* bixbyite indium sesquioxide, magnesium–zirconium complex (Mg_In–Zr_In), charge +1, spin 1/2, on the In site with 6 O at a mean 2.18 Å and the In site with 6 O at a mean 2.19 Å, about C1 symmetry, nucleus: In with 6 O at 2.13 to 2.19 Å, 2.19 Å from the atom with the most spin: DFT-HSE06 quadrupole coupling eQVzz/h of ¹¹⁵In -93.1 MHz, field-gradient asymmetry η 0.22, net spin on the atom (in its Voronoi cell) -0.010 electrons, net s spin on the atom (in its PAW sphere) -0.006 electrons, net p spin on the atom (in its PAW sphere) -0.007 electrons, net d spin on the atom (in its PAW sphere) 0.001 electrons